[r2SCAN] GaInAg2O4 (C2/m): modulus of rigidity (G) = 39 GPa, tensile modulus = 106 GPa